First-principles data

copper(I) borate (space group R-3c, #167); DFT-r2SCAN; magnetization M: 0.0 μB/atom